First-principles data

Compound; Space group; System; Theory; Result
L11 NiCu; -; ε_biax = +1% in the (0001) plane; PET-OMat-S (machine-learned potential); "E_strain 2.473 meV per atom; half-trace of the in-plane stress tensor (compression negative) 3.448 GPa"
trigonal Te; #152; under uniaxial strain of -2.25% in the [11-20] direction; r2SCAN; "E_strain 0.825 meV per atom; uniaxial stress (+ tensile, − compressive) -0.326 GPa"